DFT results

- PrCuS₂(001) with a Mo₅Si₃(110) overlayer: r2SCAN+rVV10 closest atomic contact across the interface 2.21 Å, dipole potential step across the interface 0.0679 eV
- hexagonal BN(0001) with a Pt(111) overlayer: r2SCAN+rVV10 closest atomic contact across the interface 3.18 Å, dipole potential step across the interface 0.973 eV
- interface of BaTiO₃ with K₀.₅Ag₀.₅Nb₀.₂₅Sb₀.₇₅O₃, coherently strained to (001)-oriented BaTiO₃: a dielectric-dependent hybrid + spin-orbit coupling valence band lineup (BaTiO₃ measured from K₀.₅Ag₀.₅Nb₀.₂₅Sb₀.₇₅O₃) 0.162 eV, calculated bandgap of BaTiO₃ 3.19 eV, calculated bandgap of K₀.₅Ag₀.₅Nb₀.₂₅Sb₀.₇₅O₃ 2.70 eV
- CdSnP₂(110) with a Cu(110) overlayer, coincidence cell 2: r2SCAN+rVV10 (remark: this method failed a lab check: work of separation) work of separation W_sep 2.01 J/m^2
- Pmmn Cu3Al(100) on P42/mnm ZnSb2O6(101): r2SCAN+rVV10 (remark: this method failed a lab check: work of separation) work of separation W_sep 2.05 J/m^2
- HfSi2 on Cd2SeTe(110): r2SCAN with HSE06 band edges (remark: this method failed a lab check: a barrier's change between two contacts on one III–V crystal; this method failed a lab check: a barrier's change between two nitrides or other such compounds on Si or Ge) n-type Schottky barrier height -0.0807 eV, p-type Schottky barrier height 1.18 eV
- Rh(100)/Ba₃GeO(010) interface: r2SCAN+rVV10 with HSE06 band edges (remark: this method failed a lab check: a barrier's change between two metals on one substrate) n-type Schottky barrier height 1.03 eV, p-type Schottky barrier height -0.454 eV
- Co in contact with amorphous HfO₂: DFT-r2SCAN (remark: a learned potential made the glass; this method failed a lab check: effective work function on HfO₂) Φm,eff 4.29 eV
- Ag(111) coating on baddeleyite-type ZrO₂(001): r2SCAN+rVV10 interfacial distance 2.11 Å
- ZnGeO₃(0001)/hexagonal BN(0001) heterointerface: r2SCAN+rVV10 with HSE06 band edges valence band lineup (ZnGeO₃ measured from BN) -0.179 eV, conduction band lineup (ZnGeO₃ measured from BN) -1.23 eV
- Au(110)/AgSbF₆(110) interface: r2SCAN+rVV10 with HSE06 band edges (remark: this method failed a lab check: a barrier's change between two metals on one substrate) n-type Schottky barrier height 2.26 eV, p-type Schottky barrier height 1.07 eV
- CuS₂(110) with a Zr₅Al₃C(10-10) overlayer: r2SCAN+rVV10 work of separation W_sep 4.14 J/m^2, closest atomic contact across the interface 2.29 Å, ΔΦ (Zr₅Al₃C relative to CuS₂) -0.757 eV
- Ia-3 Y2O3(110) on Fm-3m CaF2(110): r2SCAN+rVV10 work of separation W_sep 1.97 J/m^2, closest atomic contact across the interface 2.23 Å, dipole potential step across the interface 0.102 eV
- R-3m Cs2O(10-14) on Pnma CaSc2O4(100): r2SCAN+rVV10 work of separation W_sep 0.937 J/m^2, closest atomic contact across the interface 1.96 Å, dipole potential step across the interface -1.60 eV
- Mg2CdO3 in P-3m1: DFT-r2SCAN shear modulus μ 90 GPa, elastic modulus (E) 227 GPa
- WSe₂(0001) with a RbTbSe₂(0001) overlayer: r2SCAN+rVV10 work of separation W_sep 0.211 J/m^2, closest atomic contact across the interface 3.46 Å, dipole potential step across the interface -1.79 eV